We ran PET-OMat-S (machine-learned potential) on tetragonal GaMnCu2Te4 in I-4, no. 82 ((001) in-plane biaxial strain of -0.8%) and found that its elastic strain energy is 0.467 meV atom⁻¹ and its mean biaxial stress (tension positive) is -0.331 GPa.
When B2 AlRu ((001) in-plane biaxial strain of -1.5%) is calculated with PBE, the near-Fermi-level density of states (DOS, window half-width ≈ 0.2 eV) is 0.782 states/eV per atom, the average electron speed at the Fermi level is 5.577 10⁵ m/s, the elastic strain energy is 6.421 meV atom⁻¹ and the mean biaxial stress (tension positive) is -5.146 GPa.
We ran HSE06@PBE on orthorhombic ordered Sn0.5Ge0.5O2 in P21212, no. 18 and found that its calculated smallest valence-to-conduction band gap at the same k-point is 2.650 eV.
When tetragonal WAs in I41md, no. 109 is calculated with PBE, the calculated band gap Eg is 0.00 eV.
We ran PET-OMat-S (machine-learned potential) on trigonal ordered Ta0.5Nb0.5N in P3m1, no. 156 and found that its heat of formation is -0.75 eV/atom.
When rhombohedral BiTe3 in R3m, no. 160 is calculated with r2SCAN, the near-Fermi-level density of states (DOS, window half-width ≈ 0.2 eV) is 0.642 states/eV per atom and the average electron speed at the Fermi level is 7.610 10⁵ m/s.
When orthorhombic CuAgO in Cmme, no. 67 ([001] axis strained uniaxially by +1.2%) is calculated with PBE, the unit-cell parameter a is 6.032 Å, the b lattice parameter is 7.480 Å, the unit-cell edge length c is 4.196 Å, the crystallographic density Dx is 6.576 g/cm³, the mean distance to the closest neighbouring atom is 1.936 Å and the shortest Cu–neighbor distance in the first coordination shell is 1.829 Å.
We ran PBE on a freestanding sheet of MoReTe4 and found that its WF is 4.41 eV.
We ran PBE on rhombohedral AlAuAg in R3m, no. 160 (fixed AgCuAl cell) and found that its near-Fermi-level density of states (DOS, window half-width ≈ 0.2 eV) is 0.263 states/eV per atom and its average electron speed at the Fermi level is 9.683 10⁵ m/s.
We ran PET-OMat-S (machine-learned potential) on trigonal Hg3S2Se in P3m1, no. 156 (fixed Cd3S2Se cell) and found that its elastic stiffness c44 is 13.35 GPa, its polycrystalline Poisson's ratio ν (Hill average) is 0.366, its longitudinal sound velocity vl (polycrystalline) is 3.146 km s⁻¹, its transverse elastic wave velocity in the polycrystal is 1.448 km s⁻¹ and its θD from the mean sound velocity is 161.2 K.
When MgO in Fm-3m (+2.4% biaxial strain in the (001) plane) is calculated with PBEsol+D3(BJ), the minimum optical phonon frequency ω_min at the Γ point (imaginary modes negative) is 338.6 cm-1, the average ε∞ is 3.253, the polarization-averaged long-wavelength refractive index is 1.804 and the Δn (ne − no) is -0.022. When unstrained MgO (Fm-3m) is measured, the electronic permittivity is 2.95 (table mostly at 300 K) and the refractive index is 1.736 (visible spectrum).
We ran optB88-vdW on NbTa2ReS8 in P3m1 and found that its heat of formation is -1.10 eV/atom.